Calculated properties

Compound; Symmetry; System; Method; Remark; Result
h-boron nitride; P6_3/mmc; interstitial H, at the measured lattice, charge -1, atom: B with 1 H at 1.21 Å and 3 N at 1.54 Å, 1.2 Å from the defect; HSE06 ΔSCF on r2SCAN geometries; such values missed their lab check, which had only other elements; ΔE_B(B 1s) relative to the perfect crystal -2.80 eV
a-SiO2 with OH coverage of 4.1 nm⁻²; -; "B atom (in BH2; bonded to 2 H, and to O of the surface) of reacted BH3 (split into BH2 (on O) and H (on Si)), coverage = 0.69/nm2"; HSE06 ΔSCF on r2SCAN+rVV10 geometries; "not checked against measurements; one small patch, and a learned potential made the glass; the surface is metastable, as it has a lower form; other products may be lower"; B 1s CLS relative to B coordinated to 3 H in an isolated BH3 molecule -0.38 eV